A film with its surfaces parallel to the (100) planes of MgRuGa (thickness: approx. 10 Å, indexing: ordered cell) was studied in PBEsol, where its work function equals 4.3 eV.
Within r²SCAN+SOC, a (010) slab of ScPd$_{6}$Ga$_{2}$ in C2/m (9.0 Å thick film) is found to have a work function of 4.5 eV.
A (001) slab of Nb$_{2}$V$_{2}$C$_{3}$ in C2/m (14.9 Å thick film) was studied in HSE03, where its work function equals 3.7 eV.
Within r2SCAN, a (100) slab of Ti$_{5}$IrGa$_{2}$ in I4/mmm (9.0 Å thick film) is found to have a work function of 4.6 eV.
Within LDA, a (100) slab of TaMo in C2/m (7.9 Å thick film) is found to have a work function of 3.7 eV.
A (110) slab of Ir$_{3}$Ni in P4/mmm (3.8 Å thick film) was studied in HSE06, where its work function equals 5.6 eV.
A (110) slab of AgInBi in F$\bar{4}$3m (4.8 Å thick film) was studied in LDA (remark: doubtful), where its work function equals 4.4 eV.
The (101) surface of MgZr4Rh5 in P4/mmm (12.7 Å film) was studied in r2SCAN, where its work function equals 3.5 eV.
The (100) surface of TaNb2C3 in P4/nmm (4.7 Å film) was studied in optB88-vdW, where its work function equals 4.4 eV.
Within PBEsol, a (0001) slab of Mo$_{2}$Ru$_{5}$ in R$\bar{3}$m (15.5 Å thick film) is found to have a work function of 4.9 eV.
A (110) slab of MgY$_{2}$ in P4/mmm (5.2 Å thick film) was studied in PBEsol, where its work function equals 3.2 eV.
A (110) slab of Zr$_{2}$NbCN$_{2}$ in I4/mmm (9.0 Å thick film) was studied in HSE06, where its work function equals 2.4 eV.
Within SCAN+rVV10, a (010) slab of Ag$_{5}$Cu$_{4}$ in Fmm2 (5.9 Å thick film) is found to have a work function of 4.4 eV.
A (11$\bar{2}$0) slab of ordered W$_{0.5}$Mo$_{0.5}$Ge in P$\bar{6}$m2 (9.5 Å thick film) was studied in HSE06, where its work function equals 4.5 eV.
The (110) surface of Ti3Ru2Cu in P4/mmm (8.6 Å film) was studied in HSE06, where its work function equals 4.5 eV.
A (010) slab of Rh$_{6}$CuAl$_{5}$ in Cmmm (18.8 Å thick film) was studied in PBEsol, where its work function equals 4.9 eV.
A (010) slab of CoPt$_{5}$ in Cmmm (5.8 Å thick film) was studied in HSE06, where its work function equals 5.6 eV.
A (11-20) film of Hf4Sb2AsP (about 8 Å thick) was studied in PBEsol, where its work function equals 4.2 eV.
A (100) slab of SrMgZnGa$_{2}$ in I$\bar{4}$m2 (8.7 Å thick film) was studied in vdW-DF3-opt1, where its work function equals 3.6 eV.
A (010) slab of Y$_{3}$Ir in Pnma (4.6 Å thick film) was studied in r²SCAN+SOC, where its work function equals 2.7 eV.
Within HSE06, a (001) slab of Y$_{2}$Ge$_{3}$ in Immm (12.5 Å thick film) is found to have a work function of 2.1 eV.
The (010) surface of Sc2TiRu3Si3 in Amm2 (5.8 Å film) was studied in HSE06, where its work function equals 3.9 eV.
Within HSE06, a film with its surfaces parallel to the (10$\bar{1}$0) planes of VMoSi (thickness t ≈ 12 Å (ordered-cell indices), Zr substitution at the outermost V sites) is found to have a work function of 4.4 eV.
The (110) surface of Heusler TiPd2Al in Fm-3m (10.9 Å film) was studied in PBEsol, where its work function equals 4.3 eV.
Within r²SCAN+D3(BJ), a (110) slab of Rh$_{8}$Al in I4/mmm (17.0 Å thick film) is found to have a work function of 5.0 eV.
A (110) slab of In$_{2}$GaSb$_{3}$ in C2/m (8.6 Å thick film) was studied in v2-sregTM, where its work function equals 4.5 eV.
Within HSE03, the (110) surface of ScZrRuFe in F-43m (11.1 Å film) (remark: doubtful) is found to have a work function of 4.0 eV.
Within PBEsol, a film with its surfaces parallel to the (100) planes of IrPTe (thickness t ≈ 10 Å (ordered-cell indices), Se substitution at the outermost Te sites) is found to have a work function of 5.0 eV.
A (11$\bar{2}$0) slab of TaCoNiSi$_{3}$ in R3m (5.8 Å thick film) was studied in HSE06, where its work function equals 4.5 eV.
Within HISS, a (010) slab of Mg$_{5}$Rh$_{6}$Bi in Cmmm (6.6 Å thick film) is found to have a work function of 4.3 eV.
Within r²SCAN+rVV10, a (001) slab of Cr$_{2}$Rh$_{3}$Pt$_{4}$ in C2/m (22.9 Å thick film) (remark: not the ground state; doubtful) is found to have a work function of 4.7 eV.
An isolated sheet of TiSe$_{2}$ in R$\bar{3}$m (1-layer) was studied in r2SCAN (remark: doubtful), where its work function equals 5.4 eV.